amorphous phase of In-Ga-Zn-O with 2:1:1 cation stoichiometry, O atom (bonded to 1 In, 1 Ga and 2 Zn; 3.32 Å from the defect) at an O vacancy (charge 0; the missing O was bonded to 3 In and 1 Zn; nearest metals Zn at 1.7 Å, In at 2.1 Å, In at 2.1 Å, In at 2.6 Å and In at 3.5 Å) by HSE06 on r2SCAN geometries (remark: such values missed their lab check; a learned potential made the glass; the sign means little, as η is near 1) => C_Q(¹⁷O) 2.56 MHz
amorphous InGaZnO<sub>4</sub> quenched at 270 K/ps, O atom (bonded to 1 In, 1 Ga and 1 Zn; 3.56 Å from the defect) at an O vacancy (charge +2; the missing O was bonded to 1 In, 1 Ga and 1 Zn; nearest metals Zn at 2.0 Å, In at 2.3 Å, Ga at 2.5 Å, Zn at 3.1 Å and In at 3.3 Å) by LAK on r2SCAN geometries (remark: such values missed their lab check; a learned potential made the glass) => C_Q(¹⁷O) 4.22 MHz
amorphous In-Ga-Zn oxide (In:Ga:Zn = 3:1:1), O atom (bonded to 2 In, 1 Ga and 1 Zn; 3.28 Å from the defect) at interstitial H (charge -1; as H on metal; nearest metals Zn at 1.7 Å, In at 1.9 Å, In at 3.0 Å, In at 3.3 Å and Ga at 3.4 Å) by LAK on r2SCAN geometries (remark: such values missed their lab check; a learned potential made the glass; usually not the lowest form at this charge) => C_Q(¹⁷O) -2.10 MHz
amorphous phase of In-Ga-Zn-O with 1:2:1 cation stoichiometry, O atom (bonded to 1 In, 1 Ga and 2 Zn; 3.87 Å from the defect) at interstitial H (charge -1; as H on metal; nearest metals Ga at 1.6 Å, Zn at 2.1 Å, Ga at 2.7 Å, Ga at 3.1 Å and Ga at 3.2 Å) by DFT-r2SCAN (remark: such values missed their lab check; a learned potential made the glass; usually not the lowest form at this charge; includes a lasting rearrangement of the glass) => C_Q(¹⁷O) -2.57 MHz, quadrupole asymmetry parameter η 0.63
amorphous In<sub>2</sub>O<sub>3</sub> (a-In<sub>2</sub>O<sub>3</sub>), O atom (neighbours In at 2.01 Å (which has 6 O), In at 2.08 Å (5 O), In at 2.10 Å (5 O); 2.43 Å from the defect) at interstitial H (charge -1; as H on metal; nearest metals In at 1.8 Å, In at 1.9 Å, In at 3.2 Å, In at 3.3 Å and In at 3.4 Å) by HSE06 on r2SCAN geometries (remark: such values missed their lab check; a learned potential made the glass; usually not the lowest form at this charge; includes a lasting rearrangement of the glass) => C_Q(¹⁷O) 4.50 MHz, quadrupole asymmetry parameter η 0.19
amorphous In-Ga-Zn oxide (In:Ga:Zn = 1:1:2), O atom (neighbours Zn at 1.97 Å (which has 4 O), Zn at 2.01 Å (3 O), Zn at 2.03 Å (4 O), In at 2.17 Å (6 O); 3.1 Å from the defect) at an O vacancy (charge 0; the missing O was bonded to 1 Ga and 2 Zn; nearest metals Ga at 1.5 Å, Zn at 1.6 Å, Zn at 2.0 Å, Zn at 3.5 Å and Zn at 3.6 Å) by HSE06 on r2SCAN geometries (remark: such values missed their lab check; a learned potential made the glass) => C_Q(¹⁷O) 1.64 MHz, quadrupole asymmetry parameter η 0.88
amorphous In-Ga-Zn oxide (In:Ga:Zn = 3:1:2), O atom (bonded to 2 In and 1 Ga; 3.92 Å from the defect) at interstitial H (charge -1; as a hydroxyl; nearest metals In at 2.6 Å, In at 2.7 Å, In at 3.0 Å, In at 3.0 Å and In at 3.1 Å) by HSE06 on r2SCAN geometries (remark: such values missed their lab check; a learned potential made the glass; the structure isn't a minimum in HSE06; it may ionize in a larger cell; metals trap two of the electrons, and in HSE06 such forms are almost never as stable as charge +1; includes a lasting rearrangement of the glass) => C_Q(¹⁷O) 6.07 MHz
amorphous In-Ga-Zn oxide (In:Ga:Zn = 4:2:3), O atom (bonded to 4 Zn at 1.91 to 1.97 Å), defect-free, quenched sample 2 by DFT-r2SCAN (remark: such values missed their lab check; a learned potential made the glass) => C_Q(¹⁷O) -1.76 MHz, quadrupole asymmetry parameter η 0.55
amorphous In-Zn oxide (In:Zn = 1:1), O atom (bonded to 1 In and 3 Zn; 3.24 Å from the defect) at interstitial H (charge -1; as a hydroxyl; nearest metals Zn at 2.2 Å, Zn at 2.4 Å, In at 2.6 Å, In at 2.6 Å and In at 2.7 Å) by LAK on r2SCAN geometries (remark: such values missed their lab check; a learned potential made the glass; metals trap two of the electrons, and in HSE06 such forms are almost never as stable as charge +1; includes a lasting rearrangement of the glass) => C_Q(¹⁷O) 2.25 MHz
amorphous In-Ga oxide (In:Ga = 3:1), O atom (bonded to 2 In and 1 Ga; to 3 In and 1 Ga without the defect; 2.13 Å from the defect) at an O vacancy holding one H (charge +1; as H on metal; the missing O was bonded to 4 In; nearest metals In at 2.1 Å, In at 2.2 Å, In at 2.3 Å, In at 3.0 Å and Ga at 3.3 Å) by LAK on r2SCAN geometries (remark: such values missed their lab check; a learned potential made the glass) => C_Q(¹⁷O) 3.01 MHz
amorphous InZnO_x (In/Zn = 2/1), O atom (bonded to 3 In at 2.10 to 2.15 Å), defect-free quenched configuration #1 by DFT-r2SCAN (remark: such values missed their lab check; a learned potential made the glass) => C_Q(¹⁷O) 5.03 MHz, quadrupole asymmetry parameter η 0.68
amorphous InGaO_x (In/Ga = 2/1), O atom (bonded to 3 In and 1 Ga; 2.69 Å from the defect) at interstitial H (charge -1; as H on metal; nearest metals In at 1.8 Å, In at 2.2 Å, In at 2.5 Å, In at 3.0 Å and In at 3.2 Å) by DFT-r2SCAN (remark: such values missed their lab check; a learned potential made the glass; usually not the lowest form at this charge; includes a lasting rearrangement of the glass) => C_Q(¹⁷O) -2.43 MHz, quadrupole asymmetry parameter η 0.55
amorphous InZnO_x (In/Zn = 1/5), O atom (bonded to 1 In and 3 Zn; 3.11 Å from the defect) at an O vacancy holding one H (charge +1; as H on metal; the missing O was bonded to 1 In and 3 Zn; nearest metals Zn at 1.9 Å, Zn at 2.0 Å, In at 2.4 Å, Zn at 2.8 Å and Zn at 3.1 Å) by LAK on r2SCAN geometries (remark: such values missed their lab check; a learned potential made the glass; the sign means little, as η is near 1) => C_Q(¹⁷O) -3.53 MHz
amorphous Ga-Zn oxide (Ga:Zn = 1:1), O atom (bonded to 2 Ga and 1 Zn at 1.82 to 1.93 Å), defect-free, quenched sample 1 by DFT-r2SCAN (remark: such values missed their lab check; a learned potential made the glass) => C_Q(¹⁷O) 5.44 MHz, quadrupole asymmetry parameter η 0.55
amorphous phase of In-Ga-Zn-O with 5:1:6 cation stoichiometry, O atom (bonded to 2 In and 1 Zn; 3.29 Å from the defect) at an O vacancy holding one H (charge +1; as H on metal; the missing O was bonded to 1 In, 1 Ga and 2 Zn; nearest metals Ga at 1.8 Å, Zn at 2.0 Å, In at 2.1 Å, Zn at 2.7 Å and Zn at 3.0 Å) by HSE06 on r2SCAN geometries (remark: such values missed their lab check; a learned potential made the glass) => C_Q(¹⁷O) 4.68 MHz
amorphous phase of In-Ga-Zn-O with 1:1:4 cation stoichiometry, O atom (bonded to 2 In and 2 Zn; 3.21 Å from the defect) at interstitial H (charge +1; as a hydroxyl; nearest metals Zn at 2.5 Å, In at 2.6 Å, Ga at 2.7 Å, In at 2.8 Å and Zn at 2.9 Å) by HSE06 on r2SCAN geometries (remark: such values missed their lab check; a learned potential made the glass) => C_Q(¹⁷O) -1.82 MHz